Task: estimate the r²SCAN+rVV10 result for the reaction O-H* + Zr(NMe2)4 → O-Zr(NMe2)3* + HNMe2 (Zr(NMe2)4 = tetrakis(dimethylamido)zirconium) at a full inhibitor layer of acetic acid (bound by AcOH + OH* → C2H3O2* + H2O; 4.5 per nm²), less one molecule per cell, on monoclinic ZrO₂(1̄11), hydroxylated (4.5 bridging OH per nm²) (in-plane cell area 1.33 nm²) (remark: not checked against measurements).
Answer: reaction energy to the adsorbed products, relative to the separated reactants -1.71 eV and ΔE_r for non-interacting reactants going to non-interacting products -1.95 eV

Task: estimate the RPBE//rev-vdW-DF2 result for CH₃C(ads) → CH₂C(ads) + H(ads) on hexagonal MoSi₂(101̄1) (Si termination) (remark: not checked against measurements).
Answer: reaction energy with each species adsorbed separately -0.04 eV

Task: estimate the rev-vdW-DF2//r²SCAN+rVV10 result for the reaction O-H* + Ru(tmm)(CO)3 → O-Ru(CO)3(tmm·H)* (Ru(tmm)(CO)3 = tricarbonyl(trimethylenemethane)ruthenium) at a full inhibitor layer of tris(dimethylamino)(methyl)silane (bound by SiMe(NMe2)3 + H* → SiC5H15N2* + C2H7N; 1.4 per nm²) on amorphous SiO2 with 4.1 OH per nm² (1.45 nm² cell) (remark: not checked against measurements; one patch of a glass that a learned potential made; the slab has a lower form).
Answer: reaction energy to the adsorbed products, relative to the separated reactants 0.01 eV

Q: What does rev-vdW-DF2 give for the surface reaction cyclo[C(C(C)(CH₂))CHCHC(CH₂)CHCH](a) → cyclo[C(C(C)(CH))CHCHC(CH₂)CHCH](a) + H(a) on the Ru(0001) facet (remark: not checked against measurements)?
A: The reaction energy with each species adsorbed separately is 0.15 eV.